Computed values

Cu4PdPt4 (I4/mmm), (100) slab, 8.0 Å thick film; r2SCAN meta-GGA; electron work function 4.9 eV
Y3GeTe2 (C2/m), (010) slab, 19.0 Å thick film; HSE06 hybrid DFT; electron work function 3.3 eV
Ca2Cu2Ga (C2/c), (010) surface, 5.6 Å film; r2SCAN meta-GGA; electron work function 2.9 eV
Pd3Co3Fe2 (P3m1), (11-20) slab, 6.6 Å thick film; r2SCAN meta-GGA; electron work function 4.3 eV
TiCuGe (I4/mmm), (100) slab, 10.8 Å thick film; HSE06 hybrid DFT; electron work function 4.4 eV
HfPo (P6_3/mmc), (10-10) slab, 6.4 Å thick film; DFT (PBEsol) (remark: doubtful: the cells may differ in a second way, such as a distortion that only some of them made, so their differences needn't come from the stated change); electron work function 3.7 eV
Zr5Ti4Ir4 (I4/m), (101) surface, 4.0 Å film; MS1; electron work function 3.1 eV
RhCaSb2 (P4/nmm), (100) slab, 8.6 Å thick film; HSE06 hybrid DFT; electron work function 3.9 eV
AgAuCa4N2 (Amm2), (010) slab, 5.3 Å thick film; DFT (PBEsol); electron work function 3.1 eV
In4Rh2Ir (R-3m), (10-11) slab, 11.5 Å thick film; r2SCAN+SOC; electron work function 4.2 eV
MnAlSi (P4/nmm), (001) surface, 11.4 Å film; HSE06 hybrid DFT (remark: doubtful); electron work function 4.5 eV
Sn2Au3Pd2 (C2/m), (100) slab, 13.8 Å thick film; r2SCAN meta-GGA; electron work function 4.5 eV
MgZn2O3, (10-10) film, about 10 Å thick ({211} on the underlying cubic axes), with Cd for the outermost Zn; DFT (PBEsol); electron work function 5.3 eV
Ca3Sr2Ba4 (C2/m), (100) slab, 9.4 Å thick film; DFT (PBEsol); electron work function 2.4 eV
Sc2CF2, neutral carbon vacancy (VC) in a sheet, calculated in a cell of 35 atoms; DFT (PBEsol); electron work function 3.7 eV
CuPt3 (P4/mmm), (110) slab, 9.7 Å thick film; r2SCAN meta-GGA; electron work function 5.5 eV
Al3CuAg3 (I4mm), (110) slab, 4.2 Å thick film; HSE06 hybrid DFT; electron work function 4.1 eV
InCoRhSc (F-43m), (110) slab, 11.0 Å thick film; r2SCAN+rVV10; electron work function 4.3 eV
CrTaN (P31m), (10-10) slab, 8.7 Å thick film; HSE06 hybrid DFT (remark: doubtful); electron work function 3.7 eV
CoZrSi (Pnma), (100) slab, 9.6 Å thick film; HSE06 hybrid DFT; electron work function 4.8 eV
CrMo3Nb4 (P4/mmm), (110) slab, 4.5 Å thick film; SOGGA; electron work function 4.4 eV
SrAu2Sn2 (P21/m), (010) surface, 4.6 Å film; HSE06 hybrid DFT; electron work function 3.5 eV
InRu4Sc5 (P4/mmm), (110) slab, 9.1 Å thick film; r2SCAN meta-GGA; electron work function 4.0 eV
Sc2NO (C2/c), (001) slab, 6.7 Å thick film; WC; electron work function 1.4 eV